r2SCAN+rVV10 run on NiGd₆Te₂ [P6̄2m] finished: rms displacement at 298 K (Gd, c) = 0.101 Å, rms displacement at 298 K (Gd, perpendicular to c) = 0.093 Å, rms displacement at 298 K (Ni, c) = 0.105 Å, rms displacement at 298 K (Ni, perpendicular to c) = 0.135 Å, rms displacement at 298 K (Te, c) = 0.090 Å, rms displacement at 298 K (Te, perpendicular to c) = 0.091 Å
r2SCAN + SOC run on AgAuCl₄ (silver tetrachloroaurate) [C2/c] (remark: The undoped crystal's own electrons and holes change the coefficient by 10 μV/K or more up to 10¹⁸ per cm³ at 600 K and up to 10¹⁹ at 900 K, and the second set's often at heavier doping and lower temperature too. Those values, of which some even have their sign reversed, hang on the gap, and on giving electrons and holes the same relaxation time. r2SCAN usually makes a gap too narrow. HSE06 gives these bands a gap of 1.83 eV) finished: undoped conductivity over relaxation time (best conducting, 600 K) = 0.0059 ×10¹⁸ per Ω m s, undoped conductivity over relaxation time (best conducting, 900 K) = 0.12 ×10¹⁸ per Ω m s, undoped conductivity over relaxation time (second, 600 K) = 0.0045 ×10¹⁸ per Ω m s, undoped conductivity over relaxation time (second, 900 K) = 0.090 ×10¹⁸ per Ω m s, undoped conductivity over relaxation time (third, 600 K) = 0.0024 ×10¹⁸ per Ω m s, undoped conductivity over relaxation time (third, 900 K) = 0.044 ×10¹⁸ per Ω m s
r2SCAN+U run on AuCoO₂ [R3̄m], T/K = 300 finished: lattice thermal conductivity = 73 W/(m K), isotopically pure lattice thermal conductivity = 73 W/(m K), lattice thermal conductivity in 100 nm grains = 37 W/(m K), lattice thermal diffusivity = 26 mm²/s, isochoric heat capacity = 2.77 MJ/(m³ K), heat capacity weighted anharmonic linewidth percent of frequency = 0.45
HSE06 + SOC run on Bi₂SrO₄ [R3̄m], mobile electrons finished: Seebeck coefficient at 900 K (doping 1e+18 per cm³) = -791 μV/K, Seebeck coefficient at 900 K (doping 1e+19 per cm³) = -593 μV/K, Seebeck coefficient at 900 K (doping 1e+20 per cm³) = -394 μV/K, Seebeck coefficient at 900 K (doping 1e+21 per cm³) = -194 μV/K